Calculated properties

bare amorphous HfO2, reaction [C2H6N]* + Ru(tmm)(CO)3 → [C2H6N]Ru(tmm)(CO)2* + CO (Ru(tmm)(CO)3 = tricarbonyl(trimethylenemethane)ruthenium) at a full inhibitor layer of (dimethylamino)trimethylsilane (bound by SiMe3(NMe2) → SiC3H9* + C2H6N*; 0.8 per nm²), 1.19 nm² cell, gas at 10 Pa | transition-state theory on ωB97M-V//r2SCAN+rVV10 (remark: not checked against measurements; an unconfirmed saddle; one patch of a glass that a learned potential made; with estimated vibrations) | log10 of the surface reaction rate constant relative to the adsorbed state, k in s⁻¹, T = 250 °C: -7.9
clean Cu(111) surface, reaction [C4H7O2]* + Ru(EtCp)2 → EtCp* + [C4H7O2]Ru(EtCp)* (Ru(EtCp)2 = bis(ethylcyclopentadienyl)ruthenium) at a full inhibitor layer of butanoic acid (bound by nPrCOOH → C4H7O2* + ½ H2; 6.1 per nm²), less one molecule per cell,, 1.48 nm² slab cell, gas phase at 10 Pa | transition-state theory on rev-vdW-DF2//r2SCAN+rVV10 (remark: not checked against measurements; a surface atom is drawn up, over an unknown barrier; from a constrained structure, not a true saddle; with estimated vibrations) | log10 of the surface reaction rate constant relative to the adsorbed state, k in s⁻¹, T = 250 °C: -41.3